Q: What does PBEsol give for HfGe3O8 (Cm, no. 8)?
A: The mass density is 6.118 g/cc, the lattice parameter b is 3.764 Å, the c-axis length is 6.477 Å, the lattice angle β of the conventional cell is 106.2 deg and the mean distance between the Ge site and its first-shell neighbors is 1.906 Å.